Relaxed structures from a DFT study of C on Al's site in Al2SbAs (P-4m2)

They can include metastable forms and reference structures, such as a clean host or a free molecule. Learned potentials proposed many of the starting structures, and made any amorphous part.

A periodic cell (Al23As12CSb12, charge +1), relaxed in r2SCAN+rVV10 with forces of up to 0.11 eV/Å left:
48
Lattice="-4.1789 -8.3578 -5.9181 4.1789 -8.3578 5.9181 -8.3578 4.1789 5.9181" pbc="T T T"
Sb -4.159 -8.114 -5.697
As -2.398 -6.279 -3.159
As -5.921 -6.271 -3.144
Al -6.176 -8.359 -1.667
Al -2.183 -8.375 -1.674
Al -6.151 -4.191 -1.663
Al -2.173 -4.176 -1.659
Al -2.074 -12.608 -1.534
Sb -0.057 -8.385 -0.059
Sb -8.291 -4.231 -0.064
Sb -4.192 -12.521 0.005
Sb -4.18 -8.371 0.026
Sb -4.177 -4.189 0.049
Sb 0.007 -12.778 0.231
Al -8.447 -2.114 1.506
C 0.013 -14.626 1.563
Al -4.163 -10.451 1.617
Al 0.01 -10.462 1.639
Al -8.359 -6.299 1.57
Al -4.211 -6.296 1.633
Al -0.017 -6.266 1.559
Al -4.23 -2.086 1.613
Al -0.022 -2.073 1.624
As -6.365 -2.095 2.948
As -6.267 -10.442 2.961
As -2.074 -10.426 2.983
As -10.431 -6.339 2.971
As -6.32 -6.319 3.006
As -2.09 -6.271 2.953
As -2.112 -2.112 2.961
Al -2.079 -8.334 4.335
Al -6.299 -4.188 4.307
Al -2.108 -4.196 4.324
Al -6.28 0.006 4.296
Al -6.27 -12.479 4.374
Al -6.288 -8.417 4.39
Al 2.116 -8.266 4.388
Sb -4.14 0.021 5.827
Sb -4.168 -8.33 5.931
Sb -0.002 -8.349 5.949
Sb -4.204 -4.18 5.905
Sb -8.394 0.027 5.854
Al -4.146 -6.241 7.531
Al 0.099 -6.24 7.507
Al -4.149 -2.067 7.46
As -6.251 -2.075 8.841
As -6.233 -6.198 8.924
As -2.05 -6.224 8.912

A periodic cell (Al23As12CSb12, charge -1), relaxed in r2SCAN+rVV10 with forces of up to 0.24 eV/Å left:
48
Lattice="-4.1789 -8.3578 -5.9181 4.1789 -8.3578 5.9181 -8.3578 4.1789 5.9181" pbc="T T T"
Sb -4.157 -8.128 -5.719
As -6.106 -6.292 -3.13
As -2.236 -6.286 -3.133
As -2.08 -10.482 -2.917
Al -6.248 -8.313 -1.674
Al -2.124 -8.313 -1.671
Al -6.242 -4.269 -1.669
Al -2.121 -4.25 -1.678
Al -2.028 -12.581 -1.507
Sb -8.334 -8.353 -0.026
Sb -4.188 -8.369 -0.012
Sb -0.037 -8.4 -0.016
Sb -8.323 -4.196 -0.022
Sb -4.183 -4.213 -0.01
Sb -0.034 -4.163 -0.023
Sb 0.025 -12.786 0.199
C 0.011 -14.637 1.591
Al -4.182 -10.455 1.596
Al -0.001 -10.526 1.612
Al -8.368 -6.275 1.596
Al -4.201 -6.294 1.609
Al 0 -6.277 1.582
Al -8.387 -2.115 1.613
Al -4.167 -2.115 1.588
Al 0.011 -2.033 1.606
As -6.27 -10.456 2.981
As -2.094 -10.467 2.974
As 2.085 -10.423 3.002
As -6.294 -6.305 3.004
As -2.089 -6.286 2.965
As 2.1 -6.266 2.978
As -6.252 -2.107 2.961
As -2.079 -2.112 2.966
Al -2.085 -8.374 4.337
Al -6.279 -4.19 4.329
Al -2.085 -4.196 4.336
Al -6.276 -0.014 4.328
Al -6.314 -12.514 4.397
Al -6.314 -8.406 4.398
Al 2.147 -8.315 4.41
Sb -4.174 -8.373 5.94
Sb -0.003 -8.352 5.946
Sb -4.185 -4.194 5.935
Sb 0.001 -4.207 5.944
Al -4.196 -6.282 7.543
Al -4.169 -2.084 7.508
Al 0.023 -6.277 7.586
As -2.121 -6.258 8.931

A periodic cell (Al23As12CSb12, atomic moments summing to 0.4 μB), relaxed in r2SCAN+rVV10 with forces of up to 0.21 eV/Å left:
48
Lattice="-4.1789 -8.3578 -5.9181 4.1789 -8.3578 5.9181 -8.3578 4.1789 5.9181" pbc="T T T"
Sb -4.155 -8.124 -5.717
As -2.33 -6.278 -3.154
As -5.997 -6.272 -3.144
As -2.079 -10.494 -2.941
Al -6.208 -8.326 -1.679
Al -2.159 -8.338 -1.68
Al -6.193 -4.225 -1.67
Al -2.153 -4.21 -1.677
Al -2.048 -12.586 -1.527
Sb -0.038 -4.154 -0.053
Sb -4.18 -12.535 0.013
Sb -4.185 -8.366 0.004
Sb -0.052 -8.382 -0.045
Sb -8.309 -4.208 -0.049
Sb -4.18 -4.191 0.019
Sb 0.018 -12.768 0.209
C 0.017 -14.628 1.566
Al 0.006 -10.485 1.616
Al -4.174 -10.447 1.606
Al -8.363 -6.283 1.577
Al -4.205 -6.289 1.615
Al -0.01 -6.264 1.564
Al -8.43 -2.108 1.551
Al -4.204 -2.089 1.596
Al -0.01 -2.05 1.607
As -6.318 -2.096 2.947
As -6.271 -10.444 2.968
As -2.082 -10.442 2.973
As 2.107 -10.395 2.999
As -6.306 -6.306 3
As -2.09 -6.272 2.955
As -2.099 -2.105 2.958
Al -2.08 -8.35 4.33
Al -6.292 -4.183 4.313
Al -2.094 -4.189 4.326
Al -6.281 0.001 4.305
Al -6.292 -12.495 4.379
Al -6.303 -8.404 4.39
Al 2.134 -8.284 4.393
Sb -4.147 0.019 5.848
Sb -4.171 -8.342 5.928
Sb 0 -8.341 5.941
Sb -4.194 -4.181 5.912
Al -4.168 -6.254 7.532
Al 0.077 -6.251 7.543
Al -4.159 -2.067 7.476
As -2.078 -6.237 8.912
As -6.254 -2.073 8.86

A periodic cell (Al47As24CSb24, charge +1), relaxed in r2SCAN+rVV10:
96
Lattice="0 8.3578 11.8363 8.3578 -12.5367 0 8.3578 12.5367 0" pbc="T T T"
Sb 12.54 -4.186 -0.001
Sb 8.361 4.201 0.005
Sb 8.362 8.441 0.004
Sb 8.364 -12.273 0.193
Sb 8.365 -8.615 0.201
Al 4.083 2.09 1.549
Al 12.64 2.088 1.549
C 8.361 -10.446 1.563
Al 8.365 -6.354 1.649
Al 4.183 -2.101 1.592
Al 8.361 -2.148 1.572
Al 12.54 -2.101 1.593
Al 8.363 2.084 1.58
Al 4.19 6.272 1.605
Al 8.364 6.313 1.596
Al 12.539 6.272 1.604
Al 8.361 10.527 1.635
As 1.768 2.09 2.774
As 14.952 2.092 2.776
As 6.276 -2.098 2.943
As 10.446 -2.098 2.943
As 6.213 2.092 2.929
As 10.511 2.094 2.932
As 6.268 -6.258 2.971
As 10.46 -6.26 2.973
As 6.277 6.267 2.963
As 10.451 6.266 2.963
As 6.269 10.426 2.96
As 10.453 10.426 2.96
Al 6.27 -4.166 4.331
Al 10.453 -4.166 4.331
Al 2 0.003 4.251
Al 6.263 0.003 4.289
Al 10.457 0.004 4.289
Al 2.01 4.165 4.275
Al 6.26 4.169 4.317
Al 10.462 4.171 4.321
Al 14.717 4.168 4.276
Al 6.274 8.342 4.337
Al 10.448 8.341 4.337
Al 6.364 12.54 4.253
Sb 4.135 0.035 5.836
Sb 12.585 0.038 5.834
Sb 8.363 -4.17 5.915
Sb 8.36 0.003 5.878
Sb 4.139 4.138 5.884
Sb 12.588 4.137 5.884
Sb 8.36 4.155 5.91
Sb 8.362 8.348 5.927
Sb 4.183 8.357 5.926
Sb 12.54 8.36 5.924
Sb 8.362 12.522 5.943
Sb 0.007 4.2 5.961
Al 8.363 -6.233 7.539
Al 8.363 -2.071 7.49
Al 4.191 2.063 7.521
Al 8.362 2.065 7.509
Al 12.534 2.064 7.521
Al 8.365 6.247 7.504
Al 4.142 6.256 7.507
Al 12.585 6.259 7.506
Al 8.363 10.429 7.526
Al 4.216 10.481 7.472
Al 12.51 10.48 7.473
Al 8.363 14.624 7.522
As 6.263 -2.069 8.844
As 10.463 -2.071 8.843
As 6.298 2.038 8.906
As 10.425 2.039 8.905
As 6.259 6.232 8.854
As 10.47 6.232 8.857
As 2.065 6.314 8.927
As 14.66 6.316 8.928
As 6.272 10.444 8.878
As 10.453 10.445 8.878
As 6.271 14.634 8.882
As 10.453 14.633 8.881
Al 10.455 4.15 10.237
Al 2.092 4.192 10.247
Al 6.269 4.15 10.236
Al 14.631 4.193 10.247
Al 6.272 8.334 10.216
Al 10.451 8.336 10.216
Al 6.28 12.537 10.236
Al 10.443 12.537 10.237
Al 6.289 -0.062 10.295
Al 10.436 -0.063 10.292
Al 2.083 8.439 10.285
Al 14.642 8.441 10.285
Sb 8.362 4.073 11.83
Sb 4.184 4.171 11.834
Sb 4.193 8.344 11.83
Sb 8.362 8.325 11.82
Sb 12.532 8.342 11.828
Sb 4.19 12.55 11.833
Sb 12.534 12.55 11.835

A periodic cell (Al47As24CSb24, charge -1), relaxed in r2SCAN+rVV10:
96
Lattice="0 8.3578 11.8363 8.3578 -12.5367 0 8.3578 12.5367 0" pbc="T T T"
Sb 8.361 -4.267 0.016
Sb 4.18 -4.18 0.004
Sb 12.541 -4.181 0.001
Sb 4.18 0.017 0.001
Sb 8.36 -0.013 0.003
Sb 12.538 0.014 0.002
Sb 4.182 4.169 0.005
Sb 8.361 4.196 0.007
Sb 12.539 4.167 0.009
Sb 8.358 8.443 0.019
Sb 8.362 -8.625 0.149
Sb 8.364 -12.265 0.152
C 8.365 -10.442 1.577
Al 8.362 -6.397 1.603
Al 4.181 -2.078 1.59
Al 8.361 -2.13 1.586
Al 12.543 -2.081 1.59
Al 4.148 2.093 1.629
Al 8.361 2.091 1.603
Al 12.575 2.09 1.63
Al 4.178 6.262 1.598
Al 8.361 6.31 1.594
Al 12.545 6.261 1.598
Al 8.36 10.577 1.598
As 1.957 2.094 2.787
As 14.761 2.093 2.791
As 6.272 -6.284 2.968
As 10.451 -6.283 2.97
As 6.272 -2.096 2.958
As 10.449 -2.094 2.956
As 6.272 2.093 2.957
As 10.45 2.095 2.956
As 6.271 6.275 2.965
As 10.45 6.278 2.964
As 6.269 10.464 2.962
As 10.452 10.467 2.959
Al 2.07 0.076 4.246
Al 14.647 0.075 4.247
Al 6.27 -4.189 4.323
Al 10.451 -4.186 4.323
Al 6.267 0.005 4.319
Al 10.452 0.007 4.318
Al 2.075 4.105 4.255
Al 14.644 4.105 4.258
Al 6.267 4.176 4.33
Al 10.453 4.179 4.328
Al 6.271 8.371 4.323
Al 10.45 8.374 4.322
Sb 8.361 -8.355 5.895
Sb 8.36 -4.177 5.92
Sb 4.152 0.016 5.886
Sb 8.36 -0.003 5.914
Sb 12.568 0.016 5.887
Sb 4.154 4.165 5.908
Sb 8.361 4.177 5.928
Sb 12.564 4.162 5.908
Sb 4.183 8.36 5.928
Sb 8.361 8.365 5.924
Sb 12.538 8.362 5.927
Sb 8.359 12.543 5.888
Al 8.359 -6.274 7.513
Al 8.362 -2.086 7.518
Al 4.194 2.081 7.524
Al 8.36 2.081 7.526
Al 12.526 2.08 7.524
Al 4.157 6.261 7.521
Al 8.36 6.27 7.519
Al 12.563 6.261 7.518
Al 4.188 10.468 7.506
Al 8.363 10.467 7.506
Al 12.534 10.469 7.506
Al 8.363 14.629 7.497
As 6.268 -2.085 8.875
As 10.454 -2.084 8.876
As 6.284 2.056 8.91
As 10.434 2.059 8.909
As 2.07 6.298 8.909
As 6.263 6.257 8.879
As 10.457 6.258 8.877
As 14.647 6.3 8.909
As 6.276 10.454 8.879
As 10.447 10.454 8.881
As 6.275 14.634 8.876
As 10.447 14.634 8.879
Al 2.083 4.191 10.246
Al 6.274 4.162 10.246
Al 10.446 4.164 10.245
Al 14.634 4.191 10.241
Al 6.266 8.355 10.241
Al 10.452 8.354 10.24
Al 6.269 12.547 10.245
Al 10.452 12.546 10.248
Al 6.315 -0.045 10.306
Al 10.404 -0.043 10.304
Al 2.044 8.404 10.3
Al 14.676 8.405 10.303

A periodic cell (Al47As24CSb24, atomic moments summing to 0.4 μB), relaxed in r2SCAN+rVV10 with forces of up to 0.13 eV/Å left:
96
Lattice="0 8.3578 11.8363 8.3578 -12.5367 0 8.3578 12.5367 0" pbc="T T T"
Sb 8.363 -4.274 0.001
Sb 4.187 4.18 0.001
Sb 8.362 4.196 0.003
Sb 12.537 4.177 0.004
Sb 8.362 8.44 0.006
Sb 8.365 -12.274 0.163
Sb 8.365 -8.612 0.172
C 8.367 -10.445 1.554
Al 8.365 -6.372 1.624
Al 4.183 -2.088 1.587
Al 8.363 -2.139 1.575
Al 12.544 -2.09 1.588
Al 4.108 2.091 1.59
Al 8.362 2.085 1.589
Al 12.617 2.088 1.594
Al 4.186 6.267 1.599
Al 8.364 6.31 1.591
Al 12.543 6.266 1.598
Al 8.363 10.55 1.611
As 1.856 2.091 2.769
As 14.867 2.091 2.773
As 6.275 -2.098 2.946
As 10.45 -2.097 2.946
As 6.24 2.09 2.94
As 10.482 2.092 2.941
As 6.271 -6.274 2.968
As 10.458 -6.275 2.968
As 6.277 6.271 2.961
As 10.452 6.27 2.96
As 6.273 10.449 2.957
As 10.454 10.448 2.956
Al 2.034 0.044 4.242
Al 14.687 0.044 4.245
Al 6.271 -4.178 4.323
Al 10.454 -4.178 4.322
Al 6.266 0.003 4.3
Al 10.455 0.004 4.301
Al 2.042 4.13 4.259
Al 14.682 4.13 4.26
Al 6.265 4.171 4.32
Al 10.459 4.172 4.322
Al 6.274 8.358 4.324
Al 10.45 8.357 4.323
Sb 8.364 -4.174 5.914
Sb 4.144 0.026 5.856
Sb 8.361 0 5.893
Sb 12.578 0.027 5.857
Sb 0.005 4.189 5.923
Sb 4.148 4.15 5.892
Sb 8.361 4.165 5.916
Sb 12.579 4.15 5.892
Sb 4.184 8.358 5.921
Sb 8.362 8.355 5.921
Sb 12.54 8.36 5.92
Sb 8.363 12.53 5.912
Al 8.362 -6.255 7.52
Al 8.363 -2.078 7.5
Al 4.195 2.071 7.519
Al 8.365 2.073 7.515
Al 12.532 2.072 7.519
Al 4.149 6.259 7.508
Al 8.364 6.258 7.508
Al 12.577 6.259 7.508
Al 8.364 10.446 7.513
Al 4.203 10.475 7.484
Al 12.523 10.475 7.484
Al 8.364 14.625 7.506
As 6.266 -2.074 8.856
As 10.459 -2.076 8.855
As 6.294 2.046 8.904
As 10.433 2.047 8.906
As 6.261 6.244 8.861
As 10.466 6.246 8.862
As 2.067 6.307 8.914
As 14.656 6.307 8.915
As 6.274 10.448 8.875
As 10.451 10.447 8.876
As 6.275 14.631 8.876
As 10.452 14.632 8.877
Al 2.09 4.191 10.241
Al 6.272 4.156 10.237
Al 10.452 4.157 10.237
Al 14.633 4.19 10.241
Al 6.271 8.344 10.224
Al 10.454 8.345 10.226
Al 6.275 12.54 10.239
Al 10.449 12.539 10.24
Al 6.301 -0.053 10.3
Al 10.423 -0.054 10.297
Al 2.068 8.422 10.288
Al 14.657 8.424 10.289
Sb 4.183 4.175 11.834
Sb 12.542 4.174 11.834
Sb 8.362 8.333 11.825
Sb 4.19 8.362 11.831
Sb 12.537 8.359 11.832

A periodic cell (Al23As12CSb12, charge +1), relaxed in HSE06 with forces of up to 0.11 eV/Å left:
48
Lattice="-4.1789 -8.3578 -5.9181 4.1789 -8.3578 5.9181 -8.3578 4.1789 5.9181" pbc="T T T"
Sb -4.159 -8.11 -5.689
As -5.927 -6.272 -3.151
As -2.393 -6.272 -3.172
Al -6.172 -8.361 -1.67
Al -2.187 -8.372 -1.682
Al -6.147 -4.191 -1.664
Al -2.177 -4.173 -1.661
Al -2.067 -12.614 -1.534
Sb -0.064 -8.385 -0.059
Sb -8.314 -8.332 -0.094
Sb -8.288 -4.237 -0.068
Sb -4.186 -12.523 0.006
Sb -4.177 -8.375 0.027
Sb -4.174 -4.188 0.056
Sb 0.01 -12.786 0.24
Al -8.441 -2.118 1.501
C 0.011 -14.629 1.561
Al -4.166 -10.455 1.617
Al 0.012 -10.464 1.639
Al -8.357 -6.298 1.573
Al -4.208 -6.299 1.635
Al -0.02 -6.266 1.556
Al -4.233 -2.079 1.61
Al -0.021 -2.071 1.631
As -6.365 -2.094 2.947
As -6.271 -10.443 2.96
As -2.074 -10.429 2.978
As -10.429 -6.341 2.975
As -6.317 -6.319 3.01
As -2.089 -6.272 2.957
As -2.117 -2.113 2.958
Al -2.082 -8.338 4.335
Al -6.301 -4.187 4.309
Al -2.104 -4.194 4.326
Al -6.28 0.007 4.296
Al -6.272 -12.476 4.377
Al -6.294 -8.419 4.391
Al 2.118 -8.265 4.39
Sb -4.174 -8.33 5.931
Sb -0.002 -8.342 5.947
Sb -4.202 -4.177 5.907
Sb -8.4 0.03 5.855
Al -4.143 -6.241 7.531
Al 0.095 -6.24 7.507
Al -4.152 -2.061 7.459
As -6.256 -2.079 8.837
As -6.23 -6.197 8.922
As -2.048 -6.221 8.916

A periodic cell (Al23As12CSb12, net moment 1 μB), relaxed in HSE06 with forces of up to 0.10 eV/Å left:
48
Lattice="-4.1789 -8.3578 -5.9181 4.1789 -8.3578 5.9181 -8.3578 4.1789 5.9181" pbc="T T T"
Sb -4.156 -8.117 -5.707
As -2.325 -6.276 -3.157
As -6.004 -6.274 -3.145
As -2.078 -10.496 -2.937
Al -6.208 -8.326 -1.677
Al -2.161 -8.338 -1.682
Al -6.194 -4.224 -1.671
Al -2.154 -4.207 -1.679
Al -2.046 -12.59 -1.525
Sb -8.323 -8.336 -0.066
Sb -8.308 -4.21 -0.052
Sb -0.042 -4.155 -0.053
Sb -4.181 -12.538 0.011
Sb -4.184 -8.364 0.005
Sb -0.054 -8.384 -0.047
Sb -4.18 -4.191 0.017
Sb 0.017 -12.774 0.214
Al -8.43 -2.109 1.547
C 0.016 -14.626 1.562
Al 0.007 -10.488 1.616
Al -4.172 -10.449 1.603
Al -8.364 -6.28 1.579
Al -4.205 -6.287 1.617
Al -0.011 -6.266 1.563
Al -4.206 -2.09 1.596
Al -0.007 -2.048 1.608
As -6.321 -2.094 2.947
As -6.27 -10.444 2.963
As -2.08 -10.443 2.972
As 2.108 -10.394 2.996
As -6.306 -6.308 3
As -2.089 -6.273 2.957
As -2.1 -2.101 2.955
Al -2.081 -8.351 4.333
Al -6.29 -4.183 4.313
Al -2.094 -4.186 4.324
Al -6.279 0.004 4.305
Al -6.297 -12.489 4.383
Al -6.307 -8.408 4.39
Al 2.14 -8.285 4.395
Sb -4.176 -8.342 5.929
Sb 0.006 -8.342 5.94
Sb -4.191 -4.182 5.915
Al -4.164 -6.255 7.534
Al 0.075 -6.253 7.538
Al -4.162 -2.067 7.478
As -2.072 -6.23 8.915
As -6.258 -2.076 8.861

A periodic cell (Al23As12CSb12, charge -1), relaxed in HSE06 with forces of up to 0.13 eV/Å left:
48
Lattice="-4.1789 -8.3578 -5.9181 4.1789 -8.3578 5.9181 -8.3578 4.1789 5.9181" pbc="T T T"
Sb -4.158 -8.126 -5.713
As -6.118 -6.289 -3.134
As -2.222 -6.289 -3.139
As -2.077 -10.48 -2.915
Al -6.251 -8.307 -1.673
Al -2.123 -8.311 -1.67
Al -6.249 -4.272 -1.665
Al -2.115 -4.258 -1.677
Al -2.026 -12.581 -1.508
Sb -8.333 -8.353 -0.023
Sb -4.19 -8.37 -0.013
Sb -0.041 -8.398 -0.015
Sb -8.328 -4.196 -0.017
Sb -4.183 -4.206 -0.015
Sb -0.032 -4.166 -0.019
Sb 0.021 -12.789 0.202
C 0.012 -14.637 1.585
Al -4.18 -10.456 1.595
Al 0.003 -10.53 1.611
Al -8.365 -6.276 1.6
Al -4.201 -6.29 1.602
Al -0.003 -6.279 1.585
Al -8.38 -2.108 1.607
Al -4.17 -2.112 1.587
Al 0.013 -2.032 1.608
As -6.271 -10.457 2.976
As -2.091 -10.474 2.972
As 2.082 -10.431 3.011
As -6.288 -6.307 3.005
As -2.095 -6.287 2.967
As 2.097 -6.266 2.977
As -6.254 -2.108 2.964
As -2.081 -2.103 2.963
Al -2.083 -8.379 4.336
Al -6.278 -4.193 4.333
Al -2.081 -4.191 4.33
Al -6.276 -0.012 4.327
Al -6.319 -12.509 4.401
Al -6.321 -8.41 4.4
Al 2.155 -8.315 4.409
Sb -4.177 -8.363 5.935
Sb 0.006 -8.353 5.941
Sb -4.177 -4.201 5.933
Sb 0.004 -4.209 5.946
Al -4.199 -6.281 7.55
Al -4.173 -2.087 7.508
Al 0.016 -6.28 7.582
As -2.121 -6.253 8.933

A periodic cell (Al23As12CSb12, charge +1), relaxed in DD-RSH-CAM with forces of up to 0.13 eV/Å left:
48
Lattice="-4.1789 -8.3578 -5.9181 4.1789 -8.3578 5.9181 -8.3578 4.1789 5.9181" pbc="T T T"
Sb -4.159 -8.11 -5.688
As -5.924 -6.272 -3.153
As -2.396 -6.271 -3.174
Al -6.171 -8.359 -1.673
Al -2.187 -8.369 -1.686
Al -6.146 -4.194 -1.667
Al -2.177 -4.175 -1.664
Al -2.066 -12.614 -1.533
Sb -0.065 -8.385 -0.06
Sb -8.312 -8.331 -0.095
Sb -8.286 -4.237 -0.069
Sb -4.186 -12.524 0.006
Sb -4.176 -8.376 0.027
Sb -4.174 -4.188 0.057
Sb 0.01 -12.785 0.242
Al -8.445 -2.118 1.503
C 0.011 -14.629 1.56
Al -4.166 -10.455 1.619
Al 0.012 -10.464 1.639
Al -8.357 -6.298 1.574
Al -4.209 -6.3 1.637
Al -0.019 -6.266 1.556
Al -4.234 -2.079 1.612
Al -0.021 -2.07 1.631
As -6.367 -2.094 2.946
As -6.271 -10.443 2.961
As -2.074 -10.43 2.979
As -10.428 -6.341 2.976
As -6.318 -6.319 3.011
As -2.088 -6.272 2.957
As -2.117 -2.113 2.958
Al -2.082 -8.338 4.334
Al -6.301 -4.186 4.307
Al -2.104 -4.194 4.325
Al -6.28 0.007 4.295
Al -6.274 -12.476 4.378
Al -6.296 -8.419 4.392
Al 2.12 -8.265 4.39
Sb -4.174 -8.329 5.932
Sb -0.002 -8.341 5.948
Sb -4.203 -4.178 5.908
Sb -8.401 0.03 5.854
Al -4.143 -6.242 7.533
Al 0.098 -6.24 7.511
Al -4.152 -2.06 7.46
As -6.255 -2.079 8.837
As -6.23 -6.197 8.923
As -2.047 -6.221 8.916

A periodic cell (Al23As12CSb12, net moment 1 μB), relaxed in DD-RSH-CAM:
48
Lattice="-4.1789 -8.3578 -5.9181 4.1789 -8.3578 5.9181 -8.3578 4.1789 5.9181" pbc="T T T"
Sb -4.156 -8.117 -5.704
As -2.33 -6.276 -3.158
As -6 -6.274 -3.146
As -2.078 -10.496 -2.937
Al -6.206 -8.325 -1.68
Al -2.162 -8.337 -1.685
Al -6.192 -4.226 -1.674
Al -2.156 -4.209 -1.682
Al -2.044 -12.59 -1.525
Sb -8.322 -8.335 -0.068
Sb -8.306 -4.211 -0.053
Sb -0.043 -4.155 -0.054
Sb -4.18 -12.538 0.01
Sb -4.183 -8.365 0.006
Sb -0.055 -8.383 -0.048
Sb -4.179 -4.191 0.018
Sb 0.017 -12.775 0.216
Al -8.434 -2.11 1.548
C 0.015 -14.626 1.562
Al 0.008 -10.488 1.616
Al -4.172 -10.449 1.604
Al -8.365 -6.28 1.579
Al -4.205 -6.287 1.618
Al -0.01 -6.266 1.563
Al -4.207 -2.09 1.597
Al -0.007 -2.048 1.608
As -6.324 -2.094 2.946
As -6.27 -10.445 2.964
As -2.08 -10.443 2.972
As 2.108 -10.394 2.997
As -6.307 -6.308 3.001
As -2.089 -6.273 2.956
As -2.1 -2.101 2.955
Al -2.081 -8.351 4.332
Al -6.29 -4.183 4.312
Al -2.094 -4.186 4.322
Al -6.279 0.004 4.304
Al -6.298 -12.489 4.384
Al -6.309 -8.408 4.391
Al 2.142 -8.285 4.395
Sb -4.176 -8.342 5.929
Sb 0.006 -8.341 5.941
Sb -4.192 -4.182 5.915
Al -4.163 -6.255 7.536
Al 0.079 -6.252 7.54
Al -4.162 -2.066 7.478
As -2.07 -6.23 8.915
As -6.257 -2.076 8.861

A periodic cell (Al23As12CSb12, charge -1), relaxed in DD-RSH-CAM with forces of up to 0.10 eV/Å left:
48
Lattice="-4.1789 -8.3578 -5.9181 4.1789 -8.3578 5.9181 -8.3578 4.1789 5.9181" pbc="T T T"
Sb -4.157 -8.125 -5.709
As -6.113 -6.289 -3.135
As -2.228 -6.289 -3.141
As -2.078 -10.48 -2.915
Al -6.249 -8.306 -1.675
Al -2.125 -8.31 -1.672
Al -6.247 -4.273 -1.667
Al -2.117 -4.259 -1.679
Al -2.024 -12.581 -1.508
Sb -8.331 -8.352 -0.025
Sb -4.189 -8.37 -0.013
Sb -0.043 -8.398 -0.016
Sb -8.326 -4.196 -0.018
Sb -4.183 -4.207 -0.014
Sb -0.034 -4.166 -0.02
Sb 0.021 -12.79 0.206
C 0.011 -14.637 1.585
Al -4.18 -10.456 1.597
Al 0.003 -10.529 1.61
Al -8.365 -6.276 1.601
Al -4.202 -6.291 1.603
Al -0.003 -6.279 1.585
Al -8.384 -2.109 1.608
Al -4.171 -2.111 1.588
Al 0.013 -2.032 1.607
As -6.271 -10.457 2.977
As -2.09 -10.474 2.972
As 2.082 -10.43 3.011
As -6.288 -6.308 3.005
As -2.095 -6.287 2.966
As 2.097 -6.266 2.978
As -6.256 -2.108 2.963
As -2.081 -2.103 2.963
Al -2.083 -8.379 4.335
Al -6.279 -4.192 4.332
Al -2.081 -4.192 4.329
Al -6.276 -0.013 4.327
Al -6.321 -12.509 4.402
Al -6.323 -8.409 4.4
Al 2.157 -8.315 4.409
Sb -4.178 -8.363 5.936
Sb 0.007 -8.352 5.941
Sb -4.177 -4.201 5.933
Sb 0.004 -4.209 5.945
Al -4.173 -2.087 7.509
Al -4.199 -6.281 7.551
Al 0.019 -6.279 7.584
As -2.119 -6.253 8.933
